Crystal; Symmetry; Case; expt.; Theory; Remark; Calculated band gap Eg [eV]
Sr2Cu6As5(101) slab; I4/mmm, No. 139; d_slab = 12.4 Å; -; rev-vdW-DF2; -; 0.00
CdHgO2; R-3m; -; -; HSE; -; 1.88
ordered Hf1.5Zr0.5Rh(110) slab; P4/mmm, No. 123; d_slab = 6.9 Å; -; HSE; -; 0.00
Nb4Mo; -; (110) thin film, ≈10-Å-thick layer, film plane {310} in the underlying cubic frame; -; GGA-PBEsol; -; 0.00
Ba4Zn3Al; Pmm2; -; -; GAM; -; 0.00
ScInSe2(11-20) slab; R3m, No. 160; d_slab = 9.6 Å; -; HISS+SOC; -; 1.51
Ta3Al2(100) slab; P4/mbm, No. 127; d_slab = 10.4 Å; -; vdW-DF3-opt2; -; 0.00
MgNi2H3; Cmce; -; -; HSE; -; 0.00
Au5Sn2Sb2; C2/m, No. 12; -; -; r²SCAN; -; 0.00
ordered AgCl0.5Br0.5; I-42d, No. 122; -; -; MS2; -; 1.38
Fe3Sn; P6_3/mmc, No. 194; -; -; r²SCAN; -; 0.00
MgTe; P42/mnm; -; MgTe (phase not stated): band gap 3.49 eV; GGA-PBEsol; -; 2.35
NbRu3Ge2(101) slab; P4/mmm, No. 123; d_slab = 8.6 Å; -; mBEEF; -; 0.00
AgPSe; Pnma, No. 62; -; -; HISS+SOC; doubtful; 0.29
IrSn2(311) slab; Fm-3m, No. 225; d_slab = 9.6 Å; bulk IrSn2 (Fm-3m): band gap 0 eV (a metal, no gap); r²SCAN; -; 0.00
Sc8S; P-62m; -; -; BEEF-vdW; -; 0.00
Cd4ZnHgS3Te3; Cm; -; -; mBEEF; -; 0.37
BaMgAg; Pnma, No. 62; -; -; HSE12s; -; 0.00
1T-HfTe2; -; 2D sheet, 2-layer slab; -; r2SCAN+D3(BJ); -; 0.00
In5Bi; R32; (10-10) surface, 6.6 Å film; -; HSE12s; -; 0.00
CuBiSF2; Cmcm; (110) surface, 14.7 Å film; -; r²SCAN; -; 2.12
YSc4(110) slab; I4/m, No. 87; d_slab = 5.2 Å; -; DFT-LDA; -; 0.00
Ca2Ag6Zn; P-3m1, No. 164; -; -; PBEsol+D3; -; 0.00
V2WB6(10-10) slab; P6/mmm, No. 191; d_slab = 9.0 Å; -; GGA-PBEsol; -; 0.00